melilite-type Ge₂MgO₇Sr₂, -0.5% strain applied along the [001] axis by r2SCAN -> strain-induced change in total energy 0.204 meV/atom, σ_uniaxial (tensile > 0) -0.584 GPa
NbP₂Ta in Pmm2, #25, +1% strain applied along the [010] axis by PBEsol -> strain-induced change in total energy 1.234 meV/atom, σ_uniaxial (tensile > 0) 2.651 GPa
Ge₂NiPd in Pmn2₁, #31, -3% isotropic strain within the (001) plane by SevenNet-l3i5 (machine-learned potential) -> strain-induced change in total energy 10.05 meV/atom, half-trace of the in-plane stress tensor (compression negative) -3.552 GPa
cubic SZn, +1.5% isotropic strain within the (001) plane by PET-OMat-S (machine-learned potential) -> strain-induced change in total energy 2.470 meV/atom, half-trace of the in-plane stress tensor (compression negative) 1.324 GPa
In2PAs in Pm, +0.5% biaxial strain in the (001) plane by PBEsol -> strain-induced change in total energy 0.491 meV/atom, half-trace of the in-plane stress tensor (compression negative) 0.604 GPa
InGa2AlP4 in Cm, +1.5% shear strain between [010] and [001] by PET-MAD-S 1.6+D3(BJ) (machine-learned potential) -> strain-induced change in total energy 0.672 meV/atom, shear component of the stress tensor 0.657 GPa
HfN₂Ti in P4/mmm, #123, -1% isotropic strain within the (001) plane by PET-OMAD-S (machine-learned potential) -> strain-induced change in total energy 4.475 meV/atom, half-trace of the in-plane stress tensor (compression negative) -6.979 GPa
fcc Pt, +2.4% isotropic strain within the (111) plane by PBE (remark: doubtful: it includes the strain energy of another functional's geometry) -> strain-induced change in total energy -9.109 meV/atom
wurtzite InN, -1.5% isotropic strain within the (0001) plane by PBE -> strain-induced change in total energy 5.459 meV/atom, half-trace of the in-plane stress tensor (compression negative) -3.667 GPa
CoMnNiPd in Pmm2, #25, +2.25% isotropic strain within the (100) plane by MACE-MPA-0 (machine-learned potential) -> strain-induced change in total energy 12.87 meV/atom, half-trace of the in-plane stress tensor (compression negative) 6.946 GPa
NbAlB4 in Pmmm, +2.4% biaxial strain in the (100) plane by PET-MAD-S 1.6 (machine-learned potential) -> strain-induced change in total energy 14.23 meV/atom, half-trace of the in-plane stress tensor (compression negative) 10.30 GPa
N₈TeWZn₆ in Pm, #6, -1.2% strain applied along the [001] axis by PBEsol -> strain-induced change in total energy 1.070 meV/atom, σ_uniaxial (tensile > 0) -2.146 GPa
AuCuSn₂ in P3̄m1, #164, +3% strain along the [0001] axis, no transverse cell relaxation by PET-OMAD-S (machine-learned potential) -> strain-induced change in total energy 7.990 meV/atom, σ_uniaxial (tensile > 0) 3.987 GPa
F₆LiMg₂Na in Amm2, #38, -2% isotropic strain within the (100) plane by PET-OMat-S (machine-learned potential) -> strain-induced change in total energy 3.594 meV/atom, half-trace of the in-plane stress tensor (compression negative) -2.748 GPa
zinc-blende CuCl in F-43m, -1.5% biaxial strain in the (110) plane by CHGNet 0.3.0+D3(BJ) (machine-learned potential) -> strain-induced change in total energy 1.995 meV/atom, half-trace of the in-plane stress tensor (compression negative) -0.694 GPa
Au₂KNaO₂Rb₄ in P4/mmm, #123, -1.5% isotropic strain within the (001) plane by PBEsol -> strain-induced change in total energy 2.182 meV/atom, half-trace of the in-plane stress tensor (compression negative) -0.733 GPa
WTeO6 in R-3, +3% biaxial strain in the (0001) plane, other dimensions held by PBE -> strain-induced change in total energy 7.877 meV/atom, half-trace of the in-plane stress tensor (compression negative) 3.678 GPa
C₆Ta₅Ti in C2/m, #12, +1.5% isotropic strain within the (001) plane by PET-MAD-S 1.6 (machine-learned potential) -> strain-induced change in total energy 5.960 meV/atom, half-trace of the in-plane stress tensor (compression negative) 5.819 GPa
rutile SnO2 in P42/mnm, +1.5% uniaxial strain along [001], other dimensions held by revPBE -> strain-induced change in total energy 2.897 meV/atom, σ_uniaxial (tensile > 0) 4.630 GPa
ordered inverse spinel Mg₂O₄Ti, -4.5% isotropic strain within the (001) plane by rigid-ion Morse (force field) -> strain-induced change in total energy 29.66 meV/atom, half-trace of the in-plane stress tensor (compression negative) -10.22 GPa
K2SnCl6 in Fm-3m, -1.2% uniaxial strain along [110] by PET-MAD-S 1.6 (machine-learned potential) -> strain-induced change in total energy 0.316 meV/atom, σ_uniaxial (tensile > 0) -0.318 GPa
RhCo3 in Pmm2, +3% uniaxial strain along [001], other dimensions held by PBE (remark: doubtful) -> strain-induced change in total energy 10.64 meV/atom
beta-NaFeO2-type InLiS₂, shear strain of +0.75% between the [100] and [010] directions by PBE -> strain-induced change in total energy 0.070 meV/atom, shear component of the stress tensor 0.129 GPa
Ba2HfZrO6 in P4/mmm, -0.5% uniaxial strain along [110] by SevenNet-0 (machine-learned potential) -> strain-induced change in total energy 0.268 meV/atom, σ_uniaxial (tensile > 0) -1.139 GPa